First-principles data

thermal ALD of Rh on Rh(111) using CpRh(COD) and H2, doses: 10 Pa for 2 s then 100 Pa for 10 s, with 5 s purges, cod: 1,5-cyclooctadiene / a mean-field microkinetic model on r2SCAN+rVV10//rev-vdW-DF2 (worse than guessing on published processes) (remark: this model missed its lab check; the model has no sink for the precursor's carbon, so any that stays limits growth; the slab's lower magnetic state isn't used; self-limited growth) / net Rh loading per cycle at T = 300 °C: 1.4 atoms/nm² / net Rh loading per cycle at T = 400 °C: 1.4 atoms/nm²